Calculated properties

compound; system; functional; remark; result
nickel at the Σ13 (431)[-111] symmetric tilt boundary of face-centered cubic Cu; one solute atom per 0.98 nm²; DFT (r2SCAN); not checked against measurements; surface binding energy of the solute relative to a substitutional site in bulk Cu, negative for binding, at the most stable site on either fracture surface 0.01 eV
vanadium at the coincidence interface joining Cu(111) to bcc Ta(110); one solute atom per 0.78 nm², matched at 14:10 surface cells, rotated by 10.2°, Ta strained by 3.1% and -2.7%; DFT (r2SCAN); "not checked against measurements; an idealized interface, with no sites tried inside the Ta; the conductor would break within itself first"; surface segregation energy of the solute at the Ta fracture surface relative to a substitutional site in bulk Cu (negative = favorable) -0.10 eV